First-principles data

Formula, Symmetry, System, Theory, Result, experimental value
cesium nitrate, No. 59, -, r²SCAN+D3(BJ), lowest ω_opt(Γ) (< 0 if imaginary) 44.32 cm^-1; direction-averaged optical dielectric constant 2.441; orientationally averaged refractive index in the long-wavelength limit 1.562, "CsNO3 (hexagonal, P31): refractive index = 1.55"
Au₄BiCa₄Sb₃, No. 215, -, DFT-r2SCAN, lowest ω_opt(Γ) (< 0 if imaginary) 50.53 cm^-1, -
Pt₃SnSr₂, No. 166, -, DFT-PBEsol, lowest ω_opt(Γ) (< 0 if imaginary) 75.21 cm^-1; phonon contribution to the basal-plane electrical resistivity at 300 K 28.75 μΩ cm; phonon-induced electrical resistivity in the c direction at 300 K 10.88 μΩ cm; e-ph coupling constant 0.405; electronic mean free path at T = 300 K 7.192 nm, -
MgPd₂Pt₂, No. 71, -, DFT-r2SCAN, lowest ω_opt(Γ) (< 0 if imaginary) 67.19 cm^-1, -
HfNb₅, No. 12, at the lattice parameters of TiNb₅, PET-MAD-S 1.6 (machine-learned potential), lowest ω_opt(Γ) (< 0 if imaginary) 107.1 cm^-1, -
Al₇As₅InP₃, No. 160, -, DFT-PBEsol, lowest ω_opt(Γ) (< 0 if imaginary) 32.10 cm^-1, -
ZnSb2Te, R3m, -, r²SCAN+D3(BJ), lowest ω_opt(Γ) (< 0 if imaginary) 36.21 cm^-1, -
Nb₄Pt, No. 166, -, DFT-r2SCAN, lowest ω_opt(Γ) (< 0 if imaginary) 103.7 cm^-1, -